r²SCAN predicts that monoclinic PbBiO(AsO4) in C2/m, no. 12 has a density of states effective mass for electrons of 0.64 mₑ, an effective density of states in the conduction band at 300 K of 1.3e+19 cm^-3, an energy offset of the second conduction band from the first of 0.50 eV, a mh of 2.4 mₑ, a valence-band density-of-states effective mass of 4.7 mₑ and a valence band effective density of states Nv at 300 K of 2.5e+20 cm^-3.
r²SCAN+U predicts that monoclinic CeEu2TaO6 in P21/c, no. 14 has an electron occupation of the 4f subshell per europium atom of 6.9, a centroid of the occupied Eu 4f PDOS (E_VBM = 0) of -0.13 eV, an electron occupation of the 5d subshell per tantalum atom of 2.3, a centroid of the occupied Ta 5d PDOS (E_VBM = 0) of -6.85 eV, an electron occupation of the 2p subshell per oxygen atom of 4.8 and a centroid of the occupied O 2p PDOS (E_VBM = 0) of -5.40 eV.
r²SCAN predicts that rhombohedral EuNpP2 in R-3m, no. 166 has an imaginary dielectric function ε2 (interband only) at 3 eV of 8.4 and an imaginary dielectric function ε2 (interband only) at 5 eV of 6.1.
r²SCAN+rVV10 gives hexagonal BTe3O3F15 in P63/m, no. 176 a mean net atomic charge of B from Bader analysis of 2.44 e, a mean net atomic charge of Te from Bader analysis of 3.83 e, a mean net atomic charge of O from Bader analysis of -1.38 e and a mean net atomic charge of F from Bader analysis of -0.65 e.
r²SCAN predicts that NbAu4 in I4/mmm has a mean net atomic charge of Nb from Bader analysis of 1.17 e and a mean net atomic charge of Au from Bader analysis of -0.29 e.
r²SCAN+U predicts that triclinic MnFe5(PO4)6 in P1, no. 1 has an average atomic basin volume of manganese from Bader analysis of 7.8 Å³, an average atomic basin volume of iron from Bader analysis of 8.0 Å³, an average atomic basin volume of phosphorus from Bader analysis of 2.8 Å³ and an average atomic basin volume of oxygen from Bader analysis of 14.9 Å³.
r²SCAN+rVV10 gives CeSbTe in P4/nmm a shortest Sb–Sb bond length of 3.09 angstrom and a nearest-neighbour Ce–Te distance of 3.21 angstrom.
r²SCAN+rVV10 predicts that monoclinic YbSbI6 in C2, no. 5 has an Yb-site μ_spin magnitude (incl. SOC) of 0.51 Bohr magnetons.